[DFT (r2SCAN)] wurtzite ZnO, Mn in an interstitial position, ground-state configuration along the migration path (remark: a rival form or path lies close; not checked against measurements): Ω_rel for q = +2 with EF at the valence-band maximum = 18.3 Å3, relaxation volume in charge state +2 with the Fermi level at the conduction band minimum = 21.6 Å3
[hybrid DFT (HSE06)] HfO2 (Pca21), interstitial F, in the lowest form on its migration path (remark: not checked against measurements): Ω_rel for q = -1 with EF at the valence-band maximum = 6.4 Å3, relaxation volume in charge state -1 with the Fermi level at the conduction band minimum = 5.0 Å3
[DFT (r2SCAN)] w-AlN, vanadium in an interstitial position, ground-state configuration along the migration path (remark: depends on the cell's size; a rival form or path lies close; not checked against measurements): Ω_rel for q = +2 with EF at the valence-band maximum = 10.9 Å3, relaxation volume in charge state +2 with the Fermi level at the conduction band minimum = 24.4 Å3
[RPBE] C54 TiSi2 (Fddd), Mo on the Ti site (remark: not checked against measurements): relaxation volume ΔV_rel = -3.1 Å3, dE_f/dε for biaxial strain in the (001) plane, tension positive = 41 meV/%, ∂E_form/∂ε for [100] uniaxial loading with free lateral relaxation, tensile strain positive = 19 meV/%